The (11-20) face of Au2 Ga2 La1 Zn1 (P-3m1, #164) (4.4 Å film) was studied in r2SCAN, where its γ_surf equals 0.96 J/m².

Within HSE06, Se substituting for Sb in BaMg2Sb2 (C2/c) (1 in 16) is found to have a theoretical max. energy gap near EF of 1.419 eV and a largest on-site spin moment of 0.018 μB.

The (10-10) surface of BaTlSb (P63mc) (16.7 Å film) was studied in r2SCAN, where its conduction band minimum below the vacuum level equals 2.71 eV.

The (100) surface of Cr3NAs (I4/mcm) (10.5 Å film) was studied in PBEsol+DMFT, where its largest paramagnetic-state d-shell local moment at long times equals 3.915 μB and its max. d-shell μ_inst equals 4.076 μB.

Within r2SCAN, neutral O_{i} in Au6 Sr2 Zn3 (R-3c, #167) (44-atom cell, from the pure elements) is found to have a defect formation energy of -1.69 eV.

Within r²SCAN+D3(BJ)-ATM, the (010) face of Ag1 In1 S3 Ti1 (Cmcm, #63) (15.1 Å film) (remark: doubtful: the k-mesh, or the interpolation on it, may be too coarse) is found to have a γ_surf of 0.57 J/m².

The (100) face of Ni1 Si2 Ti1 (P4/nmm, #129) (10.7 Å film) was studied in HSE06 (remark: doubtful: it includes the strain energy of another functional's geometry), where its γ_surf equals 2.21 J/m².

Within r²SCAN+D4, neutral Sr_{Ba} in Au6 Ba2 Sr1 (P-31m, #162) (27-atom cell, from the pure elements) is found to have a defect formation energy of 0.09 eV.

The (100) surface of Rb2UO4 (I4/mmm) (10.8 Å film) was studied in PBEsol, where its ionization potential equals 3.41 eV.

Within MS-PBEl, Au1 Nb3 (P4/mmm, #123) is found to have an average DOS within approximately ±0.4 eV of the Fermi level of 0.890 states/eV per atom.

Within HSE06, the (100) surface of YNiAl2 (Cmmm) (8.3 Å film) is found to have an average DOS within approximately ±0.2 eV of the Fermi level of 0.565 states/eV per atom.

Cs1 Cu1 Na2 O2 (Fmmm, #69) was studied in DD-RSH-CAM, where its optical absorption threshold at 10 per micron equals 5.954 eV, its reflectivity R(λ = 589 nm) equals 7.602 %, its refractive index at 589 nm equals 1.761, its k at 589 nm equals 0.000, its refractive index at 193 nm equals 2.217 and its k at 193 nm equals 0.335.

The (100) surface of V5Pd7 (C2/m) (12.2 Å film) was studied in TM (remark: doubtful: it includes the strain energy of another functional's geometry), where its γ_surf equals 2.65 J/m².

Rh substituting for Co in B2 CoAl (Pm-3m) (1 in 16) was studied in LAK, where its average DOS within approximately ±0.4 eV of the Fermi level equals 0.424 states/eV per atom.

Within PBEsol, the (001) face of Mo1 Ni2 (I4/mmm, #139) (16.1 Å film) is found to have an average DOS within approximately ±0.2 eV of the Fermi level of 1.063 states/eV per atom.

Co_{Hf} (6-fold site) in Ge2 Hf3 (P4/mbm, #127) (16.7% Co) was studied in optB88-vdW, where its average DOS within approximately ±0.4 eV of the Fermi level equals 0.642 states/eV per atom.

The (100) surface of SrCuTaS4 (P21/m) (11.1 Å film) was studied in HSE06, where its ionization potential equals 5.46 eV.

Al3 In5 P1 Sb7 (Pm, #6) was studied in HSE06, where its theoretical max. energy gap near EF equals 0.493 eV and its theoretical energy gap between occupied and unoccupied states equals 0.493 eV.

Within TPSS, Hf3TaS2Te5Se (Pm) is found to have a theoretical band-gap energy of 0.00 eV.

Within r²SCAN+rVV10, the (010) face of O3 V1 Zn1 (Cmcm, #63) (20.3 Å film) is found to have a magnetic moment of 0.20 Bohr magnetons per atom.

P_{N} in Bi1 N1 Sr3 (P63/mmc, #194) (1 in 6) was studied in optPBE-vdW (remark: doubtful: it includes the strain energy of another functional's geometry), where its energy of substitution equals 0.74 eV.

Ni_{W} in 2H-WTe2 (1 in 8) was studied in HSE06 (remark: doubtful), where its total spin magnetic moment of the cell equals 0.500 μB and its largest on-site spin moment equals 0.589 μB.

Neutral V_{O} (site 2 of 3) in a sheet of As2 O3 (20-atom cell) was studied in TASK, where its ionization potential equals 5.34 eV.

Within MACE-MPA-0 (machine-learned potential), Hf3Ta4TiSi4 (Amm2) is found to have a polycrystalline transverse sound velocity of 2.824 km s⁻¹ and a Debye temperature (elastic) of 364.5 K.